Calculated properties

At the BLYP level, orthorhombic MoNi2Si3 [#26] shows a calculated E_g of 0.00 eV.

According to DFT-PBEsol, tetragonal InGa2Sn [#129] has a calculated E_g of 0.00 eV.

At the r²SCAN+D3(BJ) level, monoclinic WReS4 [#8] shows an enthalpy of formation of -0.69 eV atom⁻¹.

At the DFT-r2SCAN level, rhombohedral Ta2W3Mo2(10-11) [#166] (film 11.4 angstroms in thickness) shows an average nearest-neighbor distance of 2.655 Å, a film thickness (nucleus to nucleus) of 10.48 Å and a shortest interatomic distance d_min of 2.546 Å.

According to DFT-PBEsol, the (11-20) surface of LiCeCu2P2 [P-3m1] (7.9 Å film) has a calculated E_g of 0.00 eV.

According to OFR2, tetragonal Pt8Sb [#139] (remark: doubtful: it includes the strain energy of another functional's geometry) has an enthalpy of formation of -0.08 eV atom⁻¹.

At the DFT (LDA) level, a neutral I vacancy (site 3 of 4) in I [C2] (24-atom cell, from the pure elements) (remark: doubtful: it includes the strain energy of another functional's geometry) shows a formation enthalpy of 0.94 eV.

At the DFT-r2SCAN level, ZrAg2In [Fm-3m] shows a lattice constant a of 6.758 Å.

At the rMS-RPBEl level, orthorhombic PbBrI(010) [#62] (film 11.2 angstroms in thickness) shows an EA of 3.65 eV.

According to WC, CsRbNa2Cu2P2 [Pm] has a volume per atom of 26.2 Å³ per atom.

According to r²SCAN+D3(BJ), Ge replacing P (Ge_P) in trigonal TiP2O6F2 [#147] (1 in every 6 substituted) has a substitution energy E_sub of 5.08 eV.

At the r²SCAN+rVV10 level, the (11-20) surface of NiAgBi2 [P-3m1] (12.9 Å film) shows a vacuum work function of 4.43 eV.

At the DFT-PBEsol level, a neutral Cl vacancy (V_Cl) in a sheet of zirconium(I) chloride (36-atom supercell) (remark: doubtful) shows a vacuum work function of 4.42 eV.

At the DFT-r2SCAN level, cubic Y2RuNi(110) [#225] (film 7.1 angstroms in thickness) shows a vacuum work function of 3.63 eV.

According to HSE06+D3, trigonal Sn2TeS6 [#162] has a calculated E_g of 1.49 eV.

According to r²SCAN+D3(BJ), P replacing Se (P_Se) (site 7 of 9) in triclinic Hf5SSe9 [#1] (1 in every 18 substituted) has a lattice constant a of 3.715 Å, a b-axis length of 6.137 Å, a c-axis lattice parameter of 16.21 Å, a mean dopant–neighbour distance over the 3 closest atoms of 2.523 Å and a lattice volume change on a per-atom basis of -1.537 %.